L12 Fe3Ge (ion: Fe, by: vacancy, directions: 1) was studied in r2SCAN (on a learned potential's structures, which DFT didn't relax again where its forces were small, with any size correction from that potential's own relaxations), where its migration energy for vacancy-mediated Fe diffusion along the most favorable pathway equals 1.09 eV.